DFT results

orthorhombic Hf3Co (space group Cmcm), dilute solid solution of rhodium by r2SCAN => enthalpy of solution of Rh -1.84 eV, enthalpy of solution of Rh at saturation 0.07 eV, ΔV per Rh atom 4.1 Å³